Task: estimate the PW91 result for tetragonal TiWCo4Al2 in P4/mmm, tetragonal (superlattice with a 1 + 1 repeat).
Answer: net spin moment 0.5 μ_B/atom